Calculated properties

- Rb2HgO2 in I4/mmm: r2SCAN meta-GGA rms displacement along one axis at 0 K (Rb) 0.051 Å, rms displacement along one axis at 0 K (Hg) 0.040 Å, rms displacement along one axis at 0 K (O) 0.071 Å
- PtP₂O₇ in No. 14: r2SCAN meta-GGA rms displacement along one axis at 0 K (Pt) 0.026 Å, rms displacement along one axis at 0 K (P) 0.038 Å, rms displacement along one axis at 0 K (O) 0.056 Å
- Sr₂CaAlO₄F in No. 69: r2SCAN meta-GGA rms displacement along one axis at 0 K (Sr) 0.040 Å, rms displacement along one axis at 0 K (Ca) 0.047 Å, rms displacement along one axis at 0 K (Al) 0.042 Å, rms displacement along one axis at 0 K (O) 0.062 Å, rms displacement along one axis at 0 K (F) 0.065 Å
- NiIrF₆ in No. 148: r2SCAN+U rms displacement along one axis at 0 K (Ni) 0.041 Å, rms displacement along one axis at 0 K (Ir) 0.029 Å, rms displacement along one axis at 0 K (F) 0.061 Å